crystal  symmetry  functional  minimum optical phonon frequency ω_min at the Γ point (imaginary modes negative) [cm^-1]
Zr6PdSi2  #189  PET-MAD-S 1.6 (machine-learned potential)  105.3